Simulation summary

When TlGa2(OH)6F3 (space group P-3c1) is calculated with HSE06+D3, the enthalpy of formation is -1.52 eV per atom.